DFT results

We ran HSE06-D3(BJ)//r2SCAN+rVV10 on the etch step (*Si)2(*SiH)SiBr + Br2(g) → (*Si)(*SiH)SiBr2 + *SiBr (Br2 breaking the Si-Si back bond) on hydrogen-passivated Si(100)-2×1 surface with one hydrogen atom on each dimer atom (1.18 nm² surface cell) (remark: not checked against measurements) and found that its energy of adsorption before reaction (negative = favourable) is -0.44 eV and its product energy minus the sum of the isolated reactant energies is -0.92 eV.
We ran r2SCAN on HSE06 geometries on the Nb$_\text{Hf}$–Si$_\text{Hf}$ complex in monoclinic HfO$_2$ (charge -2, spin 1/2, about C1 symmetry, nucleus: Nb with 7 O at 2.09 to 2.30 Å, part of the defect and with the most spin) (remark: transition-metal guests' couplings missed their lab check; may be spin-contaminated; the orbital term is left out, and may be large; in a test radical the isotropic part was over 25% off the all-electron value) and found that its anisotropic hyperfine constant b of ⁹³Nb (A∥ = a + 2b) is 50.5 MHz.
We ran r2SCAN+rVV10 on initially bare α-quartz SiO2(0001), closed by siloxane bridges, after replacing 7.0 O per nm² by S (1.44 nm² surface cell) (remark: from a provisional projection) and found that its mean pre-modification ICOHP of the unbroken back bonds to O for a lifted surface Si atom that binds 3 added S is -9.01 eV and its ICOHP on the modified surface averaged over the intact backbonds to O neighbors of a raised surface Si bearing 3 added S is -8.03 eV.
When the reaction Rh(MeCp)(chd)(g) + 12 HCOOH(g) → Rh(s) + C6H6(g) + 18 CO(g) + 21/2 H2(g) + 6 H2O(g) (chd: 1,3-cyclohexadiene) is calculated with RPBE//rev-vdW-DF2 (remark: this method missed its lab check, putting depositions too far uphill), the reaction energy (electronic) is 15.71 eV, the reaction free energy at 200 °C with each gas at 1 bar is -2.66 eV, the reaction free energy at 300 °C with each gas at 1 bar is -5.83 eV and the reaction free energy at 400 °C with each gas at 1 bar is -9.00 eV.
When a single Mn adatom on Ru(0001), with a quarter layer of O in hcp hollows (2×2) (unreacted adsorbed state) is calculated with r2SCAN+rVV10 (remark: this method missed its lab check; the slab's magnetism may be an artefact), the binding energy relative to the free atom (positive = bound) is 3.23 eV.